Compound & Space group & System & Theory & Remark & Result \\
\hline
BaZn2In2N4 & C2/m & - & r2SCAN meta-GGA & - & volume 14.8 Å³/atom \\
NaSiAsO5 & C2/c & - & HSE06 hybrid DFT & - & computed least direct gap 4.78 eV \\
CrOF & P41212 & - & r2SCAN+rVV10 & - & formation energy -2.66 eV/atom \\
Sr2CrRuO6 & Cmc21 & transition: Curie & PBE+U linear response & - & Curie-Weiss temperature by linear response -933 K; magnon bandwidth by linear response 182 meV \\
Ba$_2$CsI$_4$Na & P2$_1$/c & - & r2SCAN+rVV10 & - & computed band gap 0.55 eV \\
Cd$_3$Mg$_{13}$Ni$_4$Sm$_4$ & P2/m & - & r2SCAN meta-GGA & 4f moments left out & magnetic moment 0.00 μB/atom \\
S$_4$SnSr$_2$ & Ama2 & - & DD-r2SCANH with spin-orbit coupling & - & excess of the least direct gap over the band gap by DD-r2SCANH 0.00 eV \\
AuCaLi & F-43m & - & r2SCAN meta-GGA & - & density 5.23 g/cm³; cohesive energy 2.84 eV/atom; states at Fermi level 0.373 per eV per atom \\